Calculated properties

[HSE06 ΔSCF on r²SCAN+rVV10 geometries] hydroxylated monoclinic ZrO2(-111), with 4.5 bridging OH per nm², surface Zr atom (bonded to 6 O, and to Cl of the adsorbate; 1.6 Å below the adsorbate-free surface's top heavy atom; one of 2 alike) beside reacted SiHCl3 (split into Cl2HSi (on O and Zr) and Cl (on Zr)), coverage 0.75 per nm² (remark: its lab check passed, but had no case like this; its calibration, in a metal, may not carry over; other products may be lower; less sure for a transition metal in a compound): Zr 3d5/2 core-level binding energy (CLBE, from the surface's pre-adsorption vacuum level, aligned to one measured peak) = 186.29 eV